Calculated properties

crystal, functional, remark, thermodynamic energy threshold E_thr at 0 K [eV]
electron-impact fragmentation of W(CO)₄(NH₃) gas into the anion W(CO)₃(NH₃)⁻ and the cation CO⁺, B2GP-PLYP-D3(BJ)//ωB97X-D3(BJ), not checked against measurements, 14.89
the gas-phase dissociative electron attachment e⁻ + Mn(CO)5 → Mn(CO)4⁻ + CO, ωB97M-V//ωB97X-D3(BJ), not checked against measurements, -0.24